Computed values

Task: estimate the HSE06 result for Na₂TlPuCl₈ (P2/m).
Answer: computed band gap 1.97 eV

Task: estimate the r2SCAN result for Ca₃PtSn₃Ge₂ (P6̄2m).
Answer: computed band gap 0.00 eV